Computed values

| crystal | case | functional | remark | result |
|---|---|---|---|---|
| surface-hydroxylated (0001) α-Al2O3 (areal density of bridging OH = 15.3 nm⁻²) | Cl atom (in ClTi; bonded to Ti) of the adsorbed product of the step O-H* + (O)2TiCl2* → (O)3TiCl* + HCl (earlier: TiCl4 binds at O-H and loses Cl as HCl, then the grafted group loses Cl as HCl to another O-H), surface coverage 0.73 nm⁻² | r²SCAN ΔSCF on r²SCAN+rVV10 geometries | not checked against measurements; the product may have lower forms | core-level Cl 2p3/2 binding-energy shift (relative to Cl bonded to Ti in gaseous TiCl4) -3.09 eV; initial-state part of the Cl 2p3/2 shift (relative to Cl bonded to Ti in gaseous TiCl4) -2.50 eV; final-state (screening) part of the Cl 2p3/2 shift (relative to Cl bonded to Ti in gaseous TiCl4) -0.59 eV |
| substrate-free HfO2 film 6 cation layers thick, cut parallel to the (101) plane of the tetragonal P42/nmc crystal | indexed on a 3.6 × 3.6 × 5.2 Å cell, with 2 H2O taken up on each face, doped with 2 Y for Hf and 1 O vacancy per 45 Å² cell, dopants in the outermost cation layer at the face with the lower vacuum level before doping | PBEsol on r²SCAN+rVV10 geometries | not checked against measurements; includes the doped film's leaving its phase | solution energy (taking up bixbyite Y2O3 and giving off monoclinic HfO2) -0.656 eV per Y |
| baddeleyite (zirconia) | N at an interstitial site, total magnetic moment 0 μB for q = +1 and 1 μB for q = 0, metastable configuration at q = +1 | HISS + one-dimensional multiphonon theory with HSE06 coupling | a lower electronic state was found; one charge is never the lowest (negative U); the carrier changes its orbital on the way; one vibration describes it poorly; from an extrapolated curve; other routes probably dominate; such values missed their lab check badly, and real capture can be far faster | direct multiphonon capture cross-section at 300 K (electron capture at charge +1) 1.3e-22 cm² |
| 180-degree domain wall lying in (010) in ferroelectric Pca21 Hf0.375Zr0.625O2 | tetragonal pattern flipped at the wall, polar layers unshifted, local structure as in the Pbca phase, one random solid-solution snapshot, N = 168 sites | r²SCAN on r²SCAN+rVV10 geometries | not checked against measurements | wall energy -19 mJ/m² |
| HfO2 on In2O3 (both amorphous) | O atom (bonded to 1 H at 0.96 Å and 2 In at 2.17 to 2.27 Å; bonded to the added H; 2.7 Å into the amorphous In2O3 from the interface) at an In vacancy with added 3 H (charge +6; 3.0 Å into the amorphous In2O3 from the interface) in a stack | r²SCAN ΔSCF on HSE06 geometries | atoms' shifts narrowly missed their lab check; one small model of the interface; includes a wider rearrangement of the stack; an unsure alignment | core-level O 1s binding-energy shift (relative to the mean line inside the amorphous In2O3 without the defect) 1.85 eV |
| amorphous indium gallium oxide with an atomic In:Ga ratio of 1:5 | O atom (bonded to 3 Ga at 1.86 to 2.13 Å), defect-free quenched configuration #3 | LAK on r²SCAN geometries | such values missed their lab check; a learned potential made the glass | quadrupole coupling C_Q of ¹⁷O 5.39 MHz |
| HCOOH* → CHOH* + O* step on the (10-15) facet of Ru precovered with 1.2 DMPD per nm² | 1.69 nm² cell, dmpd: 2,4-dimethylpentadienyl | rev-vdW-DF2 | this method missed its lab check on clean surfaces' barriers; the clean surface was searched harder than the layer; the clean surface's cell may differ in width | energy of the transition state less that on the clean surface, both relative to the gas 0.14 eV |
| bare Ni(111) | Mo atom (in ClMoO2; bonded to 2 O and Cl, and to Ni of the surface) of reacted MoO2Cl2 (split into ClMoO2 (on Ni) and Cl (on Ni)), coverage 1.20 per nm² | RPBE ΔSCF on r²SCAN+rVV10 geometries | its lab check passed, but had no case like this; its calibration, in a metal, may not carry over; other products may be lower; less sure for a transition metal in a compound | core-level Mo 3d5/2 binding energy (from the Fermi level, calibrated to one measured line) 229.30 eV |